Calculated properties

When a NiV$_9$O$_{15}$(1 0 -1) slab (P-1, triclinic) is calculated with r2SCAN+rVV10, the surface energy γ is 1.63 J m-2.
When a VCoGe(2 1 0) slab (Pnma, orthorhombic) is calculated with r2SCAN, the surface energy γ is 1.90 J m-2.
We ran r2SCAN on an Ag$_2$ZrTeO$_6$(01-15) slab (R-3, rhombohedral) and found that its surface energy γ is 1.13 J m-2.
When the (001) surface of TaW2 (Fmmm) is calculated with r2SCAN, the surface energy γ is 3.21 J m-2.
When a Be$_8$Cd$_8$Ge$_{16}$BiP$_{31}$(1 1 -2) slab (P1, triclinic) is calculated with r2SCAN (remark: may be polar), the surface energy γ is 0.87 J m-2.
When the (0001) surface of Zr5SiSb3 (P63/mcm) is calculated with r2SCAN, the surface energy γ is 1.42 J m-2.
When an YGa$_3$(10-10) slab (P6$_3$/mmc, hexagonal) is calculated with r2SCAN+rVV10, the surface energy γ is 1.19 J m-2.
When a NaCl-type BaO(1 0 0) slab is calculated with r2SCAN, the surface energy γ is 0.39 J m-2.
We ran PBEsol on a Zr$_2$GeN(10-10) slab (P6$_3$/mmc, hexagonal) and found that its surface energy γ is 1.56 J m-2.
When a ZrGe$_2$(1 3 1) slab (Cmcm, orthorhombic) is calculated with r2SCAN, the surface energy γ is 1.28 J m-2.
We ran r2SCAN on the (20-23) surface of PaPt2Al (P63/mmc) and found that its surface energy γ is 1.78 J m-2.
When a HfNb$_2$Mo(1 1 0) slab (Fm-3m, cubic) is calculated with r2SCAN, the surface energy γ is 2.12 J m-2.
We ran r2SCAN+rVV10 on the (010) surface of Cu2HgSnTe2S2 (Fmm2) and found that its surface energy γ is 0.42 J m-2.
When a Co$_3$Be$_5$(0 1 0) slab (Cmmm, orthorhombic) (spin-unpolarized) is calculated with r2SCAN, the surface energy γ is 2.92 J m-2.
We ran r2SCAN on a BaSnSi3O9(10-12) slab (P-6c2, #188) (remark: may be polar) and found that its surface energy γ is 1.40 J m-2.
We ran r2SCAN+rVV10 on a HoRuGa$_3$(2 1 1) slab (Pm-3m, cubic) (remark: perhaps lowered by a distortion) and found that its surface energy γ is 1.80 J m-2.